Formula	Symmetry	Case	Functional	Remark	Result
SnTiHfS₆	No. 146	2D sheet, 1 monolayer	rVV10	-	direction-averaged hole mass mh (harmonic mean) 0.274 m0
NbVO₄	No. 187	neutral oxygen vacancy (4-fold site), 24 atoms per supercell	r2SCAN+D3(BJ)	-	electronic density of states near the Fermi level (within about 0.4 eV) 0.471 states/eV per atom; spin polarization ratio near the Fermi energy 19.78 %; M_tot per cell 3.626 μB; max. atomic spin moment ms 1.263 μB
Ta3MoSi2	Fmm2	(110) surface, 6.5 Å film	r2SCAN	-	calculated band-gap energy 0.00 eV
Pd₅Ir(11-20) surface	No. 187	5.5 Å thin film	HSE06	-	electronic density of states near the Fermi level (within about 0.2 eV) 1.045 states/eV per atom
ordered Mg₀.₅Zn₀.₅S	No. 31	-	PBEsol	-	ΔHf -1.12 eV per atom
FeCo4Ni	P3m1	(11-20) surface, 6.1 Å film	HSE12	doubtful: the run may have ended in a false, metastable or unconverged electronic or spin state	max. atomic spin moment ms 3.381 μB
SrAuZn3	I4mm	(100) surface, 6.4 Å film	r2SCAN	-	surface energy σ 0.86 J m⁻²
Sn₂Ir₂Ba	-	film, in (010) orientation,, roughly 12 angstroms thick, using the ordered phase's crystallographic axes, outermost tin atoms replaced by germanium	HSE06	-	electronic density of states near the Fermi level (within about 0.2 eV) 0.352 states/eV per atom
GaZnAu₄Ce	No. 119	-	PBEsol	-	average volume per atom 18.1 Å³ per atom
Mg₂SrI₆	-	chlorine-on-iodine substitution (next to 2 Mg and 1 Sr) in a sheet, 1 in every 18 substituted	PBEsol	-	substitution energy -0.81 eV
SrPd2Al	R-3m	-	PBEsol	-	B0 62 GPa
In₂PdIrBa(100) surface	No. 129	7.0 Å thin film	PBEsol	-	surface energy σ 0.91 J m⁻²
Rb₃As₂(110) surface	No. 15	6.3 Å thin film	HISS	-	E_vac − EF 1.63 eV
In4Hf3O12	P1	-	PBEsol	-	ΔHf -2.58 eV per atom
SnAuBa	No. 44	neutral oxygen at an interstitial site, 24 atoms per supercell	TM	-	electronic density of states near the Fermi level (within about 0.4 eV) 0.314 states/eV per atom
Ir₃Sc₃Ge₂Si	No. 157	platinum-on-iridium substitution, 1 in every 9 substituted	WC	-	electronic density of states near the Fermi level (within about 0.4 eV) 0.385 states/eV per atom
AlLaGe	No. 194	hafnium-on-lanthanum substitution (site 1 of 2), 1 in every 12 substituted	r2SCAN	-	electronic density of states near the Fermi level (within about 0.4 eV) 0.385 states/eV per atom
AlGa₂PAs₂	No. 5	silicon-on-aluminum substitution, 1 in every 6 substituted	PET-MAD-S 1.6 (machine-learned potential)	-	substitution energy 1.15 eV
TiPtCo2	P21/m	-	PBEsol	-	calculated band-gap energy 0.00 eV
AlCoMn₂	No. 216	gold-on-aluminum substitution, 6.25% Au substitution	PBEsol	doubtful: the moment doesn't fit the electron count, so bands are partly filled on this k-mesh	calculated energy gap between occupied and unoccupied states 0.000 eV
MoZr₂B₆	No. 191	neutral zirconium vacancy, 27 atoms per supercell	PBEsol	-	electronic density of states near the Fermi level (within about 0.4 eV) 0.308 states/eV per atom
RaCdSbF	P4/nmm	-	DD-RSH-CAM	-	calculated largest energy gap near the Fermi level 0.982 eV; calculated energy gap between occupied and unoccupied states 0.982 eV
cubic perovskite MoBaO₃	No. 221	lanthanum-on-barium substitution, 1 in every 8 substituted	r2SCAN	-	electronic density of states near the Fermi level (within about 0.4 eV) 0.405 states/eV per atom
AlGa₂In₄P₇	No. 160	mercury-on-indium substitution (site 3 of 4), 1 in every 12 substituted	PBEsol	doubtful: it relaxed to a cell whose proportions differ from the given one's by over 8%	substitution energy 1.27 eV